Crystal  Space group  Theory  Result
tetragonal Rb<sub>2</sub>MnBrCl<sub>5</sub>  I4mm  r2SCAN+U+rVV10  average spin moment per Mn atom including induced moments 3 Bohr magnetons
Mg3CoCl8  R-3m  r2SCAN+U+rVV10  average spin moment per Co atom including induced moments 3 Bohr magnetons